Simulation summary

AgAuGa [P-6m2], 197Au Mössbauer spectrum | r²SCAN | quadrupole splitting (QS) at the Au site: 0.36 mm/s | EFG tensor eigenvalue Vzz for Au: 3.36 ×10²¹ V/m² | Au-site field-gradient asymmetry parameter: 0.00
Au2Sb3 [R-3m], 197Au Mössbauer spectrum | r²SCAN | quadrupole splitting (QS) at the Au site: 0.36 mm/s | EFG tensor eigenvalue Vzz for Au: 3.39 ×10²¹ V/m² | Au-site field-gradient asymmetry parameter: 0.00
LaAu₂Sn [P6₃/mmc], Mössbauer signal from 197Au nuclei | r²SCAN | quadrupole splitting (QS) at the Au site: -0.08 mm/s | EFG tensor eigenvalue Vzz for Au: -0.76 ×10²¹ V/m² | Au-site field-gradient asymmetry parameter: 0.00
WPd₄Au [Pmmm], Mössbauer signal from 197Au nuclei | r²SCAN | quadrupole splitting (QS) at the Au site: 0.31 mm/s | EFG tensor eigenvalue Vzz for Au: 2.91 ×10²¹ V/m² | Au-site field-gradient asymmetry parameter: 0.15
LaYAuZn [P4mm], 197Au Mössbauer spectrum | r²SCAN | quadrupole splitting (QS) at the Au site: -1.10 mm/s | EFG tensor eigenvalue Vzz for Au: -10.3 ×10²¹ V/m² | Au-site field-gradient asymmetry parameter: 0.00
RbCuAuBr6 [P1], 197Au Mössbauer spectrum | r2SCAN+rVV10 | quadrupole splitting (QS) at the Au site: -0.30 mm/s | EFG tensor eigenvalue Vzz for Au: -2.65 ×10²¹ V/m² | Au-site field-gradient asymmetry parameter: 0.66
Mg3Au4In [P4/mmm], 197Au Mössbauer spectrum | r²SCAN | quadrupole splitting (QS) at the Au site: 0.14 mm/s | EFG tensor eigenvalue Vzz for Au: 1.34 ×10²¹ V/m² | Au-site field-gradient asymmetry parameter: 0.27
NbMnCoIr [Pmmm], Mössbauer signal from 193Ir nuclei | r²SCAN | quadrupole splitting (QS) at the Ir site: 2.28 mm/s | EFG tensor eigenvalue Vzz for Ir: 13.9 ×10²¹ V/m² | Ir-site field-gradient asymmetry parameter: 0.61
Zr₃Co₂Au₃ [P6̄2m], Mössbauer signal from 197Au nuclei | r²SCAN | quadrupole splitting (QS) at the Au site: 3.49 mm/s | EFG tensor eigenvalue Vzz for Au: 32.6 ×10²¹ V/m² | Au-site field-gradient asymmetry parameter: 0.23
Ir₃PtB₃ [R3̄], Mössbauer signal from 193Ir nuclei | r²SCAN | quadrupole splitting (QS) at the Ir site: 2.18 mm/s | EFG tensor eigenvalue Vzz for Ir: 13.3 ×10²¹ V/m² | Ir-site field-gradient asymmetry parameter: 0.61
Li₃AuSe₂ [Ibam], Mössbauer signal from 197Au nuclei | r²SCAN | quadrupole splitting (QS) at the Au site: -4.86 mm/s | EFG tensor eigenvalue Vzz for Au: -45.1 ×10²¹ V/m² | Au-site field-gradient asymmetry parameter: 0.31
La4AuSeS2 [P2/m], 197Au Mössbauer spectrum | r2SCAN+rVV10 | quadrupole splitting (QS) at the Au site: -1.74 mm/s | EFG tensor eigenvalue Vzz for Au: -15.1 ×10²¹ V/m² | Au-site field-gradient asymmetry parameter: 0.73
Pd₃Au₂Zn₄ [C2/m], Mössbauer signal from 197Au nuclei | r²SCAN | quadrupole splitting (QS) at the Au site: 1.39 mm/s | EFG tensor eigenvalue Vzz for Au: 12.9 ×10²¹ V/m² | Au-site field-gradient asymmetry parameter: 0.28
BaAu6Sn8 [R-3], 197Au Mössbauer spectrum | r²SCAN | quadrupole splitting (QS) at the Au site: 1.40 mm/s | EFG tensor eigenvalue Vzz for Au: 13.0 ×10²¹ V/m² | Au-site field-gradient asymmetry parameter: 0.29
Sr₂RhIrO₆ [C2/m], Mössbauer signal from 193Ir nuclei | r²SCAN | quadrupole splitting (QS) at the Ir site: 0.47 mm/s | EFG tensor eigenvalue Vzz for Ir: 2.63 ×10²¹ V/m² | Ir-site field-gradient asymmetry parameter: 0.99
RuIrTe₄ [P2/m], Mössbauer signal from 193Ir nuclei | r²SCAN | quadrupole splitting (QS) at the Ir site: -1.63 mm/s | EFG tensor eigenvalue Vzz for Ir: -9.94 ×10²¹ V/m² | Ir-site field-gradient asymmetry parameter: 0.62
AgAuIn [I4mm], Mössbauer signal from 197Au nuclei | r²SCAN | quadrupole splitting (QS) at the Au site: -1.56 mm/s | EFG tensor eigenvalue Vzz for Au: -14.7 ×10²¹ V/m² | Au-site field-gradient asymmetry parameter: 0.00
La₂AuGa₃Al₄ [P4̄m2], Mössbauer signal from 197Au nuclei | r²SCAN | quadrupole splitting (QS) at the Au site: -2.25 mm/s | EFG tensor eigenvalue Vzz for Au: -21.2 ×10²¹ V/m² | Au-site field-gradient asymmetry parameter: 0.00
Y₈AuAs₃Te₄ [R3̄m], Mössbauer signal from 197Au nuclei | r2SCAN+rVV10 | quadrupole splitting (QS) at the Au site: 0.55 mm/s | EFG tensor eigenvalue Vzz for Au: 5.18 ×10²¹ V/m² | Au-site field-gradient asymmetry parameter: 0.00
Y₅AgSn₃ [P6₃/mcm], Mössbauer signal from 119Sn nuclei | r²SCAN | quadrupole splitting (QS) at the Sn site: -0.75 mm/s | EFG tensor eigenvalue Vzz for Sn: 8.99 ×10²¹ V/m² | Sn-site field-gradient asymmetry parameter: 0.09
Ba₂IrO₆ [P6₃mc], Mössbauer signal from 193Ir nuclei | r²SCAN | quadrupole splitting (QS) at the Ir site: 0.38 mm/s | EFG tensor eigenvalue Vzz for Ir: 2.44 ×10²¹ V/m² | Ir-site field-gradient asymmetry parameter: 0.00
AuSnSe [Pnma], 197Au Mössbauer spectrum | r2SCAN+rVV10 | quadrupole splitting (QS) at the Au site: 1.65 mm/s | EFG tensor eigenvalue Vzz for Au: 15.4 ×10²¹ V/m² | Au-site field-gradient asymmetry parameter: 0.24
Ba₃IrZn [P2₁/m], Mössbauer signal from 193Ir nuclei | r2SCAN+rVV10 | quadrupole splitting (QS) at the Ir site: -2.33 mm/s | EFG tensor eigenvalue Vzz for Ir: -15.0 ×10²¹ V/m² | Ir-site field-gradient asymmetry parameter: 0.25
Au₃Sb [Pm3̄m], Mössbauer signal from 197Au nuclei | r²SCAN | quadrupole splitting (QS) at the Au site: -0.63 mm/s | EFG tensor eigenvalue Vzz for Au: -5.90 ×10²¹ V/m² | Au-site field-gradient asymmetry parameter: 0.00